First-principles data

| Crystal | System | Functional | Shortest N bond length at the most stable site at the domain wall [angstrom] | Bader partial charge of the nitrogen atom at its most favorable site at the domain wall [e] | Shortest nitrogen bond in the energetically preferred domain [angstrom] | Bader atomic charge of N in the domain where it is most stable [e] |
|---|---|---|---|---|---|---|
| N_O at the 180° domain wall on (010) in polar orthorhombic HfO<sub>2</sub> (space group Pca2_1) | with the tetragonal pattern kept and the polar layers in register, at -1% biaxial strain across the polar axis, charge -1, defect at (0.25, 0.75, 0.25) of the non-polar parent's cell, 3-fold O site, one defect per 53 Å² of wall | r2SCAN+rVV10 | 2.05 | -1.77 | 1.98 | -1.70 |